crystal	symmetry	system	theory	remark	formation energy [eV]
SiC	Cmmm	neutral F interstitial, 28-atom cell, C-rich	PET-MAD-S 1.6+D3(BJ) (machine-learned potential)	-	-2.03
PbGe11	P3m1	neutral Ge vacancy (site 3 of 11), 48-atom cell, Ge-rich	TPSS	doubtful: it includes the strain energy of another functional's geometry	-0.73
ordered Sn0.25Ge0.75	P-4m2	neutral Ge vacancy (V_Ge) (next to 2 Ge and 2 Sn), supercell size: 32 atoms, chemical potential limit: Ge-rich	PET-OMAD-S (machine-learned potential)	-	1.48
GaAlNP	P3m1	neutral Ga vacancy (next to 1 N and 3 P), under -1% of biaxial strain in the (0001) plane (on the ordered crystal's own axes), 32-atom cell, from the pure elements	LDA	doubtful	-0.03
SnNbS4	P3m1	neutral S self-interstitial (S_i), 24-site supercell, all Δμ = 0 relative to the elemental phases	PET-MAD-S 1.6 (machine-learned potential)	doubtful: it includes the strain energy of another functional's geometry	1.42
MoV4Ta	F-43m	neutral interstitial B atom (B_i), 24-site supercell, all Δμ = 0 relative to the elemental phases	PET-OMAD-S (machine-learned potential)	-	0.47
Ga2TeSe	P3m1	neutral Ga-on-Te antisite (site 2 of 2), 32-atom cell, from the pure elements	PBE+D3(BJ)	doubtful	2.03
Ga2Al5	R-3m	neutral Ga interstitial, 28-atom cell, Ga-rich	MACE-MPA-0 (machine-learned potential)	-	1.64
ZnCd2SSe2	I-4m2	neutral Se vacancy (V_Se), 30-site supercell, all Δμ = 0 relative to the elemental phases	PET-MAD-S 1.6 (machine-learned potential)	-	3.04
ordered ZnS0.5Se0.5	R3m	neutral antisite S on the Se sublattice (S_Se), 28-site supercell, all Δμ = 0 relative to the elemental phases	r2SCAN+rVV10	doubtful: it includes the strain energy of another functional's geometry	-0.38
TiCs4GeCl12	R-3m	neutral interstitial O atom (O_i), 36-site supercell, all Δμ = 0 relative to the elemental phases	r2SCAN	doubtful: it includes the strain energy of another functional's geometry	0.42
TlNi2S2	I4/mmm	neutral Tl vacancy (V_Tl), 25-site supercell, all Δμ = 0 relative to the elemental phases	PBEsol	-	0.50
hexagonal lanthanum oxysulfide	-	neutral interstitial H atom (H_i), 30-site supercell, all Δμ = 0 relative to the elemental phases	MACE-MPA-0+D3(BJ) (machine-learned potential)	-	0.11
CsRbPdCl6	F-43m	neutral Rb vacancy, 36-atom cell, from the pure elements	PBEsol	-	5.45
ordered Cd0.2Zn0.8Se	Cm	neutral Se vacancy (V_Se) (site 4 of 5), 30-site supercell, all Δμ = 0 relative to the elemental phases	PBEsol	-	3.57
ordered Ga0.75Al0.25P	P-4m2	neutral antisite P on the Ga sublattice (P_Ga) (site 2 of 2), 32-site supercell, all Δμ = 0 relative to the elemental phases	SevenNet-l3i5 (machine-learned potential)	-	1.88
zinc-blende InP	F-43m	neutral P-on-In antisite, 32-atom cell, In-rich	PBE	-	2.68
hafnium silicon selenide	P4/nmm	neutral antisite Si on the Se sublattice (Si_Se), biaxially strained by -1% in the (001) plane, supercell of 24 atoms, pure-element chemical potentials	PET-MAD-S 1.6 (machine-learned potential)	-	3.03
Hf4TiC5	R-3m	neutral Ti vacancy, 40-atom cell, from the pure elements	vdW-DF-C09	doubtful: it includes the strain energy of another functional's geometry	9.48
NbTi3C4	R-3m	neutral C vacancy (next to 6 Ti), 32-atom cell, from the pure elements	MACE-MPA-0 (machine-learned potential)	-	0.68
In2AsSb	P-4m2	neutral Sb vacancy, 32-atom cell, from the pure elements	PBE+D3	doubtful: it includes the strain energy of another functional's geometry	1.73
Al2InScN4	P2/m	neutral N vacancy (V_N) (next to 3 Al, 2 In and 1 Sc), 32-site supercell, all Δμ = 0 relative to the elemental phases	PET-OMat-S (machine-learned potential)	-	2.20
theta-alumina	C2/m	neutral O vacancy (V_O) (site 2 of 3), supercell size: 60 atoms, chemical potential limit: O-rich	SevenNet-0 (machine-learned potential)	-	6.86
ordered Ge0.8Si0.2	C2/m	neutral interstitial H atom (H_i), supercell size: 30 atoms, chemical potential limit: Si-rich	PBE	doubtful: it includes the strain energy of another functional's geometry	1.40